CaMg4Ag2 (P42/mnm), (001) surface, 6.8 Å film by HSE06 (remark: doubtful: it includes the strain energy of another functional's geometry) → γ_surf 0.81 J/m²
(11-20) hexagonal SrAuAs surface (No. 187), 4.4 Å thick film by PBEsol → γ_surf 0.87 J/m²
(10-10) trigonal CoAuCuSn3 surface (No. 164), 3.5 Å thick film by PET-OMat-S (machine-learned potential) → γ_surf 0.76 J/m²
(0001) hexagonal Mg2PdAl surface (No. 194), 12.9 Å thick film by mBEEF (remark: doubtful: it includes the strain energy of another functional's geometry) → γ_surf 0.87 J/m²
(110) cubic MgScZrIr surface (No. 216), 9.4 Å thick film by SevenNet-l3i5+D3(BJ) (machine-learned potential) → γ_surf 1.19 J/m²
BaIrO3 (P63mc), (10-10) surface, 4.9 Å film by HSEsol (remark: doubtful: it includes the strain energy of another functional's geometry) → γ_surf 0.52 J/m²
KAu3Sn3 (Pmmn), (010) surface, 11.5 Å film by PET-OMat-S (machine-learned potential) → γ_surf 0.45 J/m²
(110) tetragonal NbPd3Zn2 surface (No. 123), 4.0 Å thick film by optPBE-vdW (remark: doubtful: it includes the strain energy of another functional's geometry) → γ_surf 1.65 J/m²
(101) tetragonal InGaTe2 surface (No. 140), 7.8 Å thick film by r²SCAN (remark: doubtful: it includes the strain energy of another functional's geometry) → γ_surf 0.36 J/m²
(100) tetragonal TaNb2Ge2 surface (No. 127), 3.4 Å thick film by r2SCAN+SOC (remark: doubtful: it includes the strain energy of another functional's geometry) → γ_surf 2.42 J/m²
(110) anatase-type zirconium oxide surface, 5.7 Å thick film by PBEsol → γ_surf 1.45 J/m²; vs measured: ZrO2 (monoclinic, P21/c): mean surface energy 1.9 J/m² (surface enthalpy, derived from experimental data)
(110) triclinic lithium cadmium borate surface (No. 2), 13.1 Å thick film by r²SCAN → γ_surf 1.02 J/m²